## C at the bcc W Σ5(001) twist boundary, 1.0 solute atoms per nm²
DFT-r2SCAN results
remark: this method missed its lab check
ΔE_seg of the lowest-energy segregation site vs. the most stable bulk W site (negative = favourable): -3.87 eV